Simulation summary

When an O atom (bonded to 4 Zn; 3.15 Å from the defect) at interstitial H (charge +1; as a hydroxyl; nearest metals Ga at 2.2 Å, Zn at 2.3 Å, Zn at 2.4 Å, In at 3.1 Å and Ga at 3.1 Å) in low-density amorphous InGaZnO₄ (4.75 g/cm³) is calculated with r²SCAN (remark: not checked against measurements; a learned potential made the glass; includes a lasting rearrangement of the glass; without the cell's charged background, about 0.2 eV higher per unit of positive charge; with the core hole its sign may differ), the initial-state O 1s binding-energy shift (relative to its element's mean in the defect-free film) is 0.10 eV and the initial-state O 1s binding-energy shift (relative to the same atom without the defect) is 0.15 eV.